Computed values

the gas-phase dissociative ionization e⁻ + YHCl2 → YCl2⁺ + H + 2 e⁻ | B2GP-PLYP-D3(BJ)//ωB97X-D3(BJ) (remark: not checked against measurements) | thermochemical threshold E$_{th}$(0 K) 9.48 eV
gas-phase reaction e + HfOI$_2$ → HfI$_2$ + O⁺ + 2e | B2GP-PLYP-D3(BJ)//ωB97X-D3(BJ) (remark: not checked against measurements) | thermochemical threshold E$_{th}$(0 K) 21.21 eV
gas-phase dissociative electron attachment e⁻ + Sn(vinyl)3 → Sn(vinyl)2⁻ + C2H3 | B2GP-PLYP-D3(BJ)//ωB97X-D3(BJ) (remark: not checked against measurements) | thermochemical threshold E$_{th}$(0 K) 0.83 eV
gas-phase DEA channel Rh(NH$_2$)$_2$ + e⁻ → Rh(NH$_2$)⁻ + NH$_2$ | B2GP-PLYP-D3(BJ)//ωB97X-D3(BJ) (remark: not checked against measurements) | thermochemical threshold E$_{th}$(0 K) 2.25 eV
ion-pair production in the gas phase (e + WOCl$_4$(OH$_2$) → WOCl$_3$(OH$_2$)⁺ + Cl⁻ + e) | B2GP-PLYP-D3(BJ)//ωB97X-D3(BJ) (remark: not checked against measurements) | thermochemical threshold E$_{th}$(0 K) 7.01 eV
dissociative ionization of gas-phase WO$_2$Br$_2$ by electron impact to give WOBr$_2$⁺ + O + 2e⁻ | ωB97M-V//ωB97X-D3(BJ) (remark: not checked against measurements) | thermochemical threshold E$_{th}$(0 K) 15.43 eV
gas-phase dissociative ionization e⁻ + AsMe2(NCO) → AsMe2 + NCO⁺ + 2 e⁻ | PBE0-D3(BJ)//ωB97X-D3(BJ) (remark: not checked against measurements) | thermochemical threshold E$_{th}$(0 K) 15.20 eV
the gas-phase dissociative electron attachment e⁻ + CH2SiH3 → SiH3⁻ + CH2, parent molecule: silylmethyl radical | PBE0-D3(BJ)//ωB97X-D3(BJ) (remark: not checked against measurements) | thermochemical threshold E$_{th}$(0 K) 2.76 eV
gas-phase DEA channel Ni(CO)$_3$(PF$_3$) + e⁻ → Ni(CO)$_3$⁻ + PF$_3$ | ωB97M-V//ωB97X-D3(BJ) (remark: not checked against measurements) | thermochemical threshold E$_{th}$(0 K) 0.18 eV
the gas-phase dissociative electron attachment e⁻ + IrF2(NH2) → IrF(NH2)⁻ + F | ωB97M-V//ωB97X-D3(BJ) (remark: not checked against measurements) | thermochemical threshold E$_{th}$(0 K) 1.85 eV
gas-phase ion-pair formation e⁻ + Se(NMe2)2 → Se(NMe2)⁺ + NMe2⁻ + e⁻ | CCSD(T)//ωB97X-D3(BJ) (remark: not checked against measurements) | thermochemical threshold E$_{th}$(0 K) 8.98 eV
gas-phase electron-impact dissociative ionization ZnCl$_2$(AsH$_3$) + e⁻ → AsH$_3$⁺ + ZnCl$_2$ + 2e⁻ | ωB97M-V//ωB97X-D3(BJ) (remark: not checked against measurements) | thermochemical threshold E$_{th}$(0 K) 9.99 eV